Computed values

At the DFT-HSE06 level, GaGeO3 in P-31m shows a complexity factor of the electrons in HSE06 of 1, an electron mass in HSE06, in the lightest direction of 0.25 mₑ, an electron mass in HSE06, in the heaviest direction of 0.34 mₑ, an assured complexity factor of the electrons in HSE06 of 1, an assured density-of-states mass of the electrons in HSE06 of 0.30 mₑ and a least vertical distance from the electrons' band to the next, near its edge, in HSE06, up to 5 eV of 3.16 eV. At the DFT-HSE06 level, Ba6 P3 Sb1 in P21/m, No. 11 shows a complexity factor of the electrons in HSE06 of 1.1, an electron mass in HSE06, in the lightest direction of 0.32 mₑ, an electron mass in HSE06, in the heaviest direction of 1.07 mₑ, a least vertical distance from the electrons' band to the next, near its edge, in HSE06 of 0.12 eV, an assured complexity factor of the electrons in HSE06 of 1.1 and an assured density-of-states mass of the electrons in HSE06 of 0.58 mₑ. At the DFT-HSE06 level, sphalerite (ZnS) shows a complexity factor of the electrons in HSE06 of 1, an electron mass in HSE06, in the lightest direction of 0.21 mₑ, an electron mass in HSE06, in the heaviest direction of 0.21 mₑ, an assured complexity factor of the electrons in HSE06 of 1, an assured density-of-states mass of the electrons in HSE06 of 0.20 mₑ and a least vertical distance from the electrons' band to the next, near its edge, in HSE06, up to 5 eV of 4.15 eV.